DFT-PBEsol gives the (100) surface plane of tetragonal VCo3Ni4 (I4/mmm) (t_film = 8.6 Å) (remark: doubtful) a DOS near EF (about ±0.2 eV) of 1.247 states/eV per atom, a spin polarisation near the Fermi level of -51.34 % and a largest local spin magnetic moment μ_spin of 1.874 Bohr magnetons.

DFT-r2SCAN gives a neutral Cs-on-K antisite in CsK2ScP2O8 (P-3m1) (28-atom cell) a theoretical largest energy gap near the Fermi level of 4.714 eV and a theoretical HOMO-LUMO gap of 4.714 eV.

r2SCAN+SOC predicts that the (10-10) surface plane of hexagonal Rh3Sn (P63/mmc) (t_film = 9.6 Å) has a WF of 4.67 eV.

DFT-PBEsol gives the (100) surface plane of tetragonal LaIr2GeP (P4/nmm) (t_film = 8.3 Å) a WF of 4.00 eV.

DFT-r2SCAN predicts that hexagonal LaZnAsN (P63mc) has an atomic volume of 20.5 Å³/atom.

DFT (LDA) predicts that P_C in a sheet of Sc4C2F3 (1 of 8 replaced) has a DOS near EF (about ±0.4 eV) of 0.312 states/eV per atom.

PET-OMAD-S (machine-learned potential) predicts that Zr6AlN (R-3) (remark: without LO-TO splitting) has a top zone-centre optical mode of 524 cm^-1.

BEEF-vdW gives neutral V_Ni (site 1 of 2) in tetragonal NbNi4Al5 (P4/mmm) (supercell of 40 atoms) a DOS near EF (about ±0.4 eV) of 0.414 states/eV per atom.

DFT-r2SCAN predicts that the (110) surface plane of tetragonal VCo2Ga3 (P4/mmm) (t_film = 5.9 Å) (remark: doubtful) has a DOS near EF (about ±0.2 eV) of 0.473 states/eV per atom, a spin polarisation near the Fermi level of 7.46 % and a largest local spin magnetic moment μ_spin of 1.961 Bohr magnetons.

OFR2 gives the (11-20) surface of CuGePSe (R3m) (17.3 Å film) (remark: doubtful: it includes the strain energy of another functional's geometry) a surface energy σ of 0.58 J/m^2.

DFT-PBEsol gives La3BiTe2 (C2/m) a bulk modulus B of 59 GPa.

MS0 predicts that As_Si in ThSi2-type yttrium disilicide (I41/amd) (1 of 20 replaced) (remark: doubtful: it includes the strain energy of another functional's geometry) has an energy of substitution of -0.23 eV.

r2SCAN+rVV10 predicts that the (110) surface plane of tetragonal NaCuC2 (P4/mmm) (t_film = 13.1 Å) has an electron affinity (EA) of 3.94 eV.

DFT-r2SCAN gives Ag_Cu (site 2 of 5) in orthorhombic SrZrCu10 (Pmmm) (1 of 20 replaced) a DOS near EF (about ±0.4 eV) of 0.516 states/eV per atom.

In experiments on ZnO (P63mc), the band gap is 3.3 eV (298 K). CAM-B3LYP predicts that ZnO (P3m1) has a theoretical largest energy gap near the Fermi level of 5.590 eV and a theoretical HOMO-LUMO gap of 5.590 eV.

DFT (LDA) predicts that the (11-20) surface plane of trigonal Zr3Ta2AlC2 (P3m1) (t_film = 7.9 Å) (remark: doubtful: it includes the strain energy of another functional's geometry) has a surface energy σ of 2.65 J/m^2.

optB88-vdW predicts that triclinic W4Ru6NiPt (P1) has a theoretical energy band gap of 0.00 eV.

DFT-PBEsol predicts that the (101) surface plane of tetragonal SrRh2Sn2 (I4/mmm) (t_film = 4.1 Å) has a surface energy σ of 1.20 J/m^2.

DFT-PBEsol predicts that a (10-10) film of Y2RhGa3 (ca. 14 Å thick, in the ordered crystal's own setting) has a DOS near EF (about ±0.2 eV) of 0.499 states/eV per atom.

DFT-r2SCAN gives orthorhombic Sc2LiAlGa (Pmc21) a DOS near EF (about ±0.4 eV) of 0.686 states/eV per atom and a formation energy referenced to the P4/mbm phases of Sc2LiGa2 and Sc2LiAl2 of -0.521 meV per atom.

DFT-r2SCAN gives Bi_Ge (site 3 of 6) in monoclinic Ge6Si3C (Cm) (1 of 18 replaced) a lattice parameter a of 6.695 Å, a length of lattice vector b of 3.867 Å, a unit-cell parameter c of 15.90 Å, a ⟨dNN⟩ (dopant site, 4-fold coordination) of 2.630 Å and a ΔV/V (per-atom volumes) of 2.872 %.

DFT (LDA) predicts that Ta substituting for Cr in Cr3Si (Pm-3n) (1 in 24) (remark: doubtful: it includes the strain energy of another functional's geometry) has an energy of substitution of 0.72 eV.

DFT-r2SCAN gives Ir_Pt in rhombohedral Ca2RhPt3 (R-3m) (1 of 12 replaced) a lattice parameter a of 5.380 Å, a unit-cell parameter c of 13.13 Å, a ⟨dNN⟩ (dopant site, 6-fold coordination) of 2.647 Å and a ΔV/V (per-atom volumes) of -0.287 %.

DFT-PBEsol predicts that YHfTiRh3 (I4/mmm) has a DOS near EF (about ±0.4 eV) of 0.814 states/eV per atom and a formation energy referenced to the P4/mmm phases of YHf2Rh3 and YTi2Rh3 of 12.42 meV per atom.